Computed values

Within r2SCAN molecular dynamics, the recoil ejection of I from the surface of (2×1)-reconstructed Si(100) surface with one H per dimer atom, of which 1.7 per nm² are then replaced with I (kick along the outward normal to the I atom, which has 1 I-Si bond to the surface and is outermost, 1.18 nm² cell at 0 K) (remark: not checked against measurements) is found to have a residual outward E_k of escaped I (est., E_recoil = 4.348 eV) of 0.21 eV and a residual outward E_k of escaped I (est., E_recoil = 4.598 eV) of 0.50 eV.